DFT results

1. ordered Mg₀.₂₅Zn₀.₇₅Te [No. 121], pair: Mg Zn: PET-MAD, in a cluster expansion on structures that the potential relaxed and DFT didn't antisite fraction at 1000 K from an MLIP-based cluster expansion 75 %, ordering energy ΔE_ord (CE trained on ML potential energies) -1 meV atom⁻¹
2. FeCd₈Hg₃Te₁₂ [No. 1]: r²SCAN+rVV10 crystallographic density D_x 6.28 g/cm³, ΔE vs. competing phases 23 meV atom⁻¹, energy of cohesion 2.36 eV per atom
3. Y5Sn3 [P63/mcm], (10-12) surface: r²SCAN surface energy σ 1.1 J m⁻²
4. NiAs-type scandium monotelluride: r²SCAN crystallographic density D_x 5.58 g/cm³, ΔE vs. competing phases -12 meV atom⁻¹, energy of cohesion 4.49 eV per atom, N(E_F) 0.69 per eV per atom [expt.: density = 5.65 g/cm³ (hexagonal, 298 K)]
5. WMo3 [Fm-3m], (331) surface: r²SCAN surface energy σ 3.4 J m⁻²
6. ZnCd₂Hg₂Te₅ [No. 119], fluorine in an interstitial position (Fᵢ): r²SCAN+rVV10 (remark: may include the filling of a band) F binding energy (one added atom) 2.24 eV
7. W₃Nb₂Ta₄ [No. 164]: RPBE ΔE_H (RPBE) -0.84 eV
8. MgAg₂GeS₄ [No. 7]: r²SCAN+rVV10 crystallographic density D_x 4.14 g/cm³, ΔE vs. competing phases 16 meV atom⁻¹, energy of cohesion 3.71 eV per atom
9. Rh₃Ca₂Sb [No. 166], face: (0 1 2): r²SCAN surface energy of the most stable (012) termination 0.96 J m⁻², electron work function ϕ of the (012) facet in its energetically favoured termination 3.35 eV
10. (031) Zr₆MgN surface [No. 2]: r²SCAN surface energy σ 1.6 J m⁻²
11. CuTaSi [No. 62]: r²SCAN formation energy per atom -0.4 eV per atom
12. Pt₆ZrSm [No. 123]: r²SCAN (remark: 4f moments left out) magnetization M 0.0 μB/atom